Calculated properties

r2SCAN predicts that TiNi₈Ga₃ [Pm, No. 6] has a bulk modulus B_0 of 194 GPa.
G0W0 with the Bethe-Salpeter equation (from r²SCAN) gives KMoOCl5 [C2/m] a lowest direct excitonic transition energy from G₀W₀ and the Bethe–Salpeter equation of 1.31 eV and a S_1 exciton binding energy on the G₀W₀ band structure of 1.33 eV.
r2SCAN gives Ti₃B₂C₂ [R3̄m, No. 166] a ΔE_f of -1.0 eV atom⁻¹.
r2SCAN predicts that TlBaMg₃V₃O₁₂ [Imma, No. 74] has a ΔE_f of -2.7 eV atom⁻¹.
a photodiode's simulation (drift-diffusion, with HSE06's gap and AMSET on r²SCAN's bands) predicts that Ga₅P₃Se₃ [Pmc2₁, No. 26] (wavelength: 430, thickness: 400, diameter: 20, bias: 0.8, gap: HSE06, bands: semilocal) has a PD bandwidth of 28.61 GHz, a QE (λ = 430 nm) of 88 %, a η × f_3dB of 25.07 GHz and a photocurrent density at saturation of 6342.0 A/cm².
r²SCAN+rVV10 gives a Ti₆PbTe(211) slab [Pm3̄, No. 200] an E_surf of 1.6 J/m^2.
r²SCANh gives Ti₂PoO₆ [C2/c, No. 15] a calculated E_g of 3.8 eV.
r2SCAN gives Na₇BiMg₂HgTeO₁₂ [C2, No. 5] a mean atomic volume of 12 Å³/atom.
r²SCAN+U gives AgPdCrO₄ [Pnma, No. 62] a calculated lowest direct bandgap of 0.41 eV.
r2SCAN predicts that CaSiTeO6 [P312] has a r2SCAN electronic dielectric constant of 3.22.
r2SCAN predicts that In₇SnO₁₂ [R3̄, No. 148] has a bulk modulus B_0 of 169 GPa.
r²SCAN+U gives CoBO₃ [R3̄c, No. 167] a shear modulus μ of 162 GPa and a tensile modulus of 397 GPa.